DFT results

DFT-PBEsol predicts that Bi diffusion in fcc Ir (bulk) (remark: the same calculation in r2SCAN missed its lab check) has a migration barrier of the pair of substitutional Bi and a vacancy on Ir sites of 2.85 eV.